{"compound": "the gas-phase silylation TiBr4 + Si2H6 → Ti(SiH3)Br3 + SiH3Br", "method": "ωB97M-V//ωB97X-D3(BJ)", "remark": "not checked against measurements", "enthalpy of the singlet transition state relative to the separated reactants at 298 K [kJ mol⁻¹]": 157.7}
{"compound": "gas-phase reaction Se(nPr)2 → SeH(nPr) + propene", "method": "r2SCAN-D4//PBE0-D3(BJ)", "remark": "not checked against measurements", "Δ‡H at 298 K (one step) [kJ mol⁻¹]": 249.3}
{"compound": "the gas-phase reaction MoO2HBr → MoO2 + HBr", "method": "PBE0-D3(BJ)", "remark": "not checked against measurements; the saddle lies below the separated products; the products need a change of spin", "Δ‡H at 298 K (one step) [kJ mol⁻¹]": 255.8, "ΔS^‡ for one step at 298 K, 1 bar [J/(mol K)]": 19}
{"compound": "gas-phase reaction Te(OiPr)2 + H2O → Te(OH)(OiPr) + iPrOH", "method": "CCSD(T)//PBE0-D3(BJ)", "remark": "not checked against measurements; the barrier from the reactants' complex may be much higher", "one-step activation enthalpy at 298 K relative to the separated reactants [kJ mol⁻¹]": 64.0}